Al2 Cu1 Nb1 (P4/mmm), Co substituting for Cu (Co_{Cu}), 1/8 substitution | HSE06 (remark: doubtful: it includes the strain energy of another functional's geometry) | energy of substitution 0.06 eV
Cu3Au-type TiIr3, As substituting for Ir (As_{Ir}), 1/24 substitution | r2SCAN+SOC (remark: doubtful: it includes the strain energy of another functional's geometry) | energy of substitution 0.47 eV
Hf4 O1 (C2/c), W substituting for Hf (W_{Hf}) (14-fold site), 1/24 substitution | PBEsol | energy of substitution 1.93 eV
Pt5 Se8 Te2 (P-1), S substituting for Se (S_{Se}) (site 1 of 4), 1/16 substitution | r2SCAN (remark: doubtful: it includes the strain energy of another functional's geometry) | energy of substitution 0.00 eV
La2 P2 Pd1 Pt1 (P-6m2), S substituting for P (S_{P}) (next to 3 Pd), 1/8 substitution | PBEsol | energy of substitution -0.29 eV
In5 La3 (Cmcm), Sn substituting for In (Sn_{In}) (site 3 of 3), 1/20 substitution | PBEsol | energy of substitution -0.63 eV
L12 Pt₃Sn (Pm-3m), Re-on-Sn substitution, substitution level 1/8 | PBEsol | energy of substitution 2.55 eV
Cd2 Hg3 Te7 Zn2 (Cm), Cl substituting for Te (Cl_{Te}) (site 3 of 7), 1/21 substitution | r2SCAN (remark: doubtful) | energy of substitution 0.19 eV
Ag6 Sb1 Sn1 (P4/mmm), In substituting for Sn (In_{Sn}), 1/4 substitution | BEEF-vdW (remark: doubtful: it includes the strain energy of another functional's geometry) | energy of substitution -0.04 eV
stannite Cu2ZnSiTe4 (I-42m), Na substituting for Cu, 1 in 10 | r2SCAN | energy of substitution -0.80 eV
C3 Ge3 Si5 Sn1 (Pmm2), As substituting for C (As_{C}) (site 1 of 3), 1/12 substitution | r2SCAN | energy of substitution -0.39 eV
ferric vanadate (FeVO4) (I-4m2), Zr substituting for vanadium (Zr_{V}), 1/4 substitution | r2SCAN (remark: doubtful: the cell isn't fully relaxed) | energy of substitution 0.33 eV
ramsdellite TiO2 (Pnma), Lu substituting for Ti, 1 in 8 | PBEsol | energy of substitution 1.90 eV
scheelite-type YVO4 (I41/a), Ag substituting for Y, 1 in 4 | HSE06 | energy of substitution 12.76 eV
Ca3Al2P4 (C2/c), Ga substituting for Al, 1 in 8 | HSE06 | energy of substitution 0.65 eV
S5 Sn3 Te3 Zr1 (P3m1), I substituting for S (I_{S}) (site 1 of 5), 1/15 substitution | MS-PBEl (remark: doubtful: it includes the strain energy of another functional's geometry) | energy of substitution 0.13 eV
Cu3PSe4 (Pmn21), Cd substituting for Cu (site 1 of 2), 1 in 12 | r2SCAN | energy of substitution 0.14 eV
cotunnite hafnia (Pnma), Na substituting for Hf (Na_{Hf}), 1/8 substitution | r2SCAN | energy of substitution 11.41 eV
Cu2 S2 Si1 Te2 Zn1 (C2), Br substituting for S (Br_{S}), 1/8 substitution | HSE06 (remark: doubtful: it includes the strain energy of another functional's geometry) | energy of substitution 1.68 eV
Al6 Ba1 Rh1 (P4/mmm), Ga substituting for Al (Ga_{Al}) (next to 5 Al), 1/24 substitution | HSE06 | energy of substitution -0.47 eV
Ag1 Cu1 Si2 Sr1 (I-4m2), Pt substituting for Ag (Pt_{Ag}), 1/5 substitution | PBEsol | energy of substitution -1.61 eV
Fe1 Ga3 Sc1 (Pm-3m), Zn substituting for Ga (Zn_{Ga}) (10-fold site), 1/18 substitution | r2SCAN | energy of substitution 0.22 eV
Ba2 Bi1 Pd4 Sn3 (P-4m2), Mg substituting for Sn (Mg_{Sn}) (4-fold site), 1/9 substitution | rev-vdW-DF2 (remark: doubtful: it includes the strain energy of another functional's geometry) | energy of substitution 0.00 eV
V2GaC (P63/mmc), Si substituting for Ga, 1 in 8 | r2SCAN+SOC | energy of substitution 0.02 eV